Computed values

## triclinic In2Ga2Al2P3Sb2As in P1
GGA-PBEsol results
In4Al2P3Sb2As–Ga4Al2P3Sb2As mixing energy (R3 endmembers as reference): 26.07 meV atom⁻¹